With GGA-PBEsol, we obtain for ScTi<sub>2</sub>N<sub>3</sub> (P-3m1) (in the ScHf<sub>2</sub>N<sub>3</sub> lattice) a c-axis resistivity–mean free path product of 23.75 10⁻¹⁶ Ω m².
Calculations on MgB (R-3m) with GGA-PBEsol yield a phonon-limited basal-plane resistivity at 300 K of 5.074 μΩ-cm, a phonon-induced electrical resistivity in the c direction at 300 K of 8.620 μΩ-cm, a λ of 0.395 and a mean free path of electrons at 300 K of 27.21 nm.
With OFR2, we obtain for VRh3 (Pm-3m) (-0.75% uniaxial strain along [111]) a N(E) within ~0.2 eV of E<sub>F</sub> of 0.570 states/eV per atom, a mean magnitude of the group velocity on the Fermi surface of 4.970 10⁵ m/s, a strain-induced change in total energy of 1.251 meV per atom and a uniaxial normal stress (compression negative) of -3.950 GPa.
Calculations on LaAu2Si2 (I4/mmm) with r²SCAN+SOC yield an E<sub>f</sub> of -0.72 eV per atom.
With LDA, we obtain for Sn<sub>2</sub>Pb<sub>4</sub>SiO<sub>8</sub> (I-4m2) a computed E<sub>g</sub> of 1.65 eV.
Calculations on InGaNAs (Pmn2<sub>1</sub>) with GGA-PBEsol yield a lowest optical-branch frequency at the BZ center (negative for an imaginary mode) of 54.11 1/cm.
With HSE06, we obtain for MgZr<sub>2</sub>Rh (P4mm) a N(E) within ~0.2 eV of E<sub>F</sub> of 0.378 states/eV per atom, a mean magnitude of the group velocity on the Fermi surface of 4.917 10⁵ m/s, a Hill-averaged shear modulus G<sub>H</sub> of 56.60 GPa, a Hill Young's modulus E<sub>H</sub> of 142.4 GPa, a second-order elastic constant C<sub>11</sub> of 191.2 GPa and a second-order elastic constant C<sub>12</sub> of 61.85 GPa.
Calculations on GaAl<sub>3</sub>N<sub>3</sub>As (Cm) with r²SCAN+SOC yield an E<sub>f</sub> of -0.79 eV per atom.